Calculated properties

## HfAl2BaO6 [R32, #155]
LDA results
electron effective mass: 0.56 m0

## TiBr4 [C2/c, #15], -2.4% biaxial strain in the (001) plane
r2SCAN+D3(BJ) results
remark: doubtful
electron effective mass: 4.73 m0

## AlGa2InO6 [R3, #146]
PBEsol results
electron effective mass: 0.25 m0

## Mg3GeO4 [Cm, #8]
vdW-DF2 results
electron effective mass: 0.47 m0

## TiLi2TeO6 [R3, #146], on the lattice of Li2ZrTeO6
r²SCAN results
electron effective mass: 0.90 m0

## GeSi3 [Cm, #8], +2% uniaxial strain along [001]
SCAN results
electron effective mass: 0.24 m0

## HfWO5 [Pmn21]
PBE results
electron effective mass: 0.76 m0

## TiO2-B, +1.5% uniaxial strain along [010], other dimensions held
vdW-DF-cx results
electron effective mass: 2.15 m0
measured: unstrained TiO2 (anatase, I41/amd): electron mass 1 m_e (single crystal)

## AlCuCl4 [P2/m, #10], -2.4% uniaxial strain along [100]
r²SCAN results
electron effective mass: 0.48 m0

## beta-K2CO3
PBEsol+D3(BJ) results
electron effective mass: 0.58 m0

## BaCaHf2O6 [Fm-3m], on the lattice of BaCaTi2O6
rSCAN results
electron effective mass: 0.45 m0

## PbGeSi2N4O2 [P1, #1]
LDA results
electron effective mass: 0.59 m0

## Sn4S5Se3 [P3m1, #156], +1% biaxial strain in the (0001) plane
PBE+D3(BJ) results
electron effective mass: 0.33 m0

## CsRbSiBrI5 [Imm2], +1.6% biaxial strain in the (001) plane
PBE results
electron effective mass: 0.40 m0

## anatase-type ZrO2 [I4_1/amd, #141], -1% biaxial strain in the (110) plane
LDA results
electron effective mass: 0.56 m0

## TaAlPb2O6 [P4/mmm, #123]
PBEsol results
remark: doubtful
electron effective mass: 0.41 m0